Calculated properties

| Compound | Space group | System | Functional | Lowest optical-branch frequency at the BZ center (negative for an imaginary mode) [cm^-1] |
|---|---|---|---|---|
| Mo1 Nb1 W2 | #6 | - | PET-MAD-S 1.6 (machine-learned potential) | 133.2 |
| ordered AlP0.25Sb0.75 | #25 | +1% biaxial strain in the (001) plane | DFT-PBEsol | 58.33 |